Calculated properties

## a free-standing (011) film of 8 cation layers cut from polar orthorhombic (Pca21) Hf0.5Zr0.5O2, polar axis c, Hf and Zr in alternate planes, with 3 × (O replaced by 2 F) on each face per 37 Å² cell
one-shot HSE06 on r2SCAN+rVV10 orbitals and geometries results
remark: not checked against measurements; includes the effect of the field from its faces' net charge
ΔE vs. bulk m-phase (P21/c) and free HF and H2O at 0 K: -155.3 meV per cation

## clean W(110), surface W atom (bonded to H and 10 W, and to Ta of the adsorbate; 0.1 Å above the adsorbate-free surface's top heavy atom) beside intact adsorbed Ta(NMe2)5, coverage 0.88 per nm²
PBEsol ΔSCF on r2SCAN+rVV10 geometries results
remark: its lab check passed, but had no case like this; partly dissociated, with a bond stretched by over 18%; at best metastable, as a reacted form is lower
W 4f7/2 binding energy (referenced to the Fermi level, calibrated to one measured line): 31.23 eV
E_B(W 4f7/2) − E_B(substrate W 4f7/2): -0.17 eV

## bare zinc-blende ZnS(110), C atom (bonded to 3 H and Si; one of 3 alike) of intact adsorbed SiMe3(NMe2), coverage 0.82 per nm²
r2SCAN on r2SCAN+rVV10 geometries results
Bader charge on C in the ground state: -0.75 e
Bader charge of C with the core hole (hole charge included): -1.41 e
number of electrons gained by the adsorbate on core-hole formation from Bader analysis, which overestimates the charge transfer: 0.09
range of initial-state C 1s core-level shifts among like atoms (max − min): 0.22 eV

## free-standing ZrO2 slab (parent phase: polar orthorhombic Pca21, orientation: (001), cation layers: 2), polar axis c, with 2 H2O taken up on each face per 27 Å² cell
r2SCAN+rVV10 results
remark: not checked against measurements; it may have no barrier to the lower form; only metastable
mean cation q_Bader (cation layer 1 from the +P face): 2.69 e
mean cation q_Bader (cation layer 2 from the +P face): 2.71 e

## MoS2 (moly disulfide), recoiling S atom, 2H polytype, bonded to 3 Mo, 150-atom cell at 0 K, at r2SCAN+rVV10's lattice, kicked along [0.7 0.3 -1 0.48], 31° from pointing at a bonded neighbour, on a line that passes 0.8 Å from the S atom 4.4 Å ahead
r2SCAN molecular dynamics results
maximum kinetic energy of any atom other than the PKA at a recoil energy of 42.8 eV: 8.9 eV
maximum kinetic energy of any atom other than the PKA at a recoil energy of 46.9 eV: 9.2 eV
maximum kinetic energy of any atom other than the PKA at a recoil energy of 51.4 eV: 9.5 eV

## α-cristobalite SiO2(101) with 4.9 single silanols per nm², reaction O-H* + Fe(acac)3 → O-Fe(acac)2* + Hacac (first ligand exchange), 1.63 nm² cell
r2SCAN+rVV10 results
remark: this method missed its lab check on barriers; a higher saddle may lie on the way; no saddle was found
activation energy from the adsorbed state: 0.86 eV
overall reaction barrier, maximum energy rise from any state to a subsequent state, including product desorption: 0.86 eV

## In-Ga-Zn oxide (amorphous, 3:2:1 metal atomic ratio), O atom (bonded to 2 In, 1 Ga and 1 Zn; 2.99 Å from the defect) at an O vacancy holding one H (charge +1; as H on metal; the missing O was bonded to 1 In, 1 Ga and 1 Zn; nearest metals Ga at 1.8 Å, In at 2.1 Å, Zn at 2.3 Å, Ga at 3.1 Å and In at 3.7 Å)
r2SCAN results
remark: such values missed their lab check; a learned potential made the glass
nuclear quadrupole coupling constant C_Q of ¹⁷O: -2.51 MHz
η_Q: 0.57

## an intermediate of the gas-phase ligand exchange MoH(O)2Cl + BH3 → MoH2(O)2 + BH2Cl, singlet, whose only reacting bonds are the old Mo-Cl and the new Mo-H, off the path
ωB97X-D3(BJ) results
molar entropy at 298 K and 1 bar referenced to the isolated reactants: -131.7 J/(mol K)
internuclear distance R(O–B) of the additional bond between the two reactant fragments: 1.35 Å
O–B Mayer BO (additional inter-reactant bond): 1.15
Hirshfeld charge of the first reactant fragment: -0.06 e

## amorphous HfO2 with 6.7 OH per nm², C atom (bonded to 3 H and C) of intact adsorbed HNEtMe, coverage 0.84 per nm²
r2SCAN on r2SCAN+rVV10 geometries results
remark: one small patch, and a learned potential made the glass
Bader charge on C in the ground state: 0.12 e
Bader charge of C with the core hole (hole charge included): -1.08 e
number of electrons gained by the adsorbate on core-hole formation from Bader analysis, which overestimates the charge transfer: 0.09

## hydroxylated wurtzite ZnO(0001), with 5.6 bridging OH per nm², recoil ejection of Zn from the surface, kick along the outward normal to the Zn atom, which has 4 Zn-O bonds to the surface and lies 2.37 Å below the highest atom, 1.08 nm² cell at 0 K, one trajectory after a recoil of 12.24 eV, the departing fragment being the kicked atoms with any ligands that hung on them, less any that have broken away
r2SCAN molecular dynamics results
normal kinetic energy of the departing fragment at 8.8 fs: 11.29 eV
normal kinetic energy of the departing fragment at 17.8 fs: 8.71 eV
normal kinetic energy of the departing fragment at 28.23 fs: 6.36 eV
normal kinetic energy of the departing fragment at 41.73 fs: 4.54 eV
normal kinetic energy of the departing fragment at 56.73 fs: 3.44 eV
normal kinetic energy of the departing fragment at 73.23 fs: 2.67 eV

## Be/Ge co-substituted wurtzite GaN with cation-site fractions of 12.5% Be and 12.5% Ge, stress-free, one quasi-random Ga36Be6Ge6N48 cell, uniform polarization reversal through the layered hexagonal structure
HSE06 on r2SCAN+rVV10 geometries results
theoretical E_gap (at the transition state): 2.2 eV

## reaction ZrI3* → ZrI2* + I* on Al-terminated D023-ZrAl3(110)
rev-vdW-DF2 results
remark: this method puts whole depositions too far uphill
reaction energy with each species adsorbed separately: -0.31 eV